Calculated properties

crystal & theory & remark & migration barrier of the pair of substitutional P and a vacancy on Ir sites (along [310]) [eV] & migration barrier of the pair of substitutional P and a vacancy on Ir sites (along [-130]) [eV] & migration barrier of the P interstitial or interstitialcy (along [310]) [eV] & migration barrier of the P interstitial or interstitialcy (along [-130]) [eV] \\
\hline
P transport along the Σ5 (001) twist grain boundary in fcc Ir & r2SCAN & this method missed its lab check & 1.57 & 1.41 & 1.67 & 1.66 \\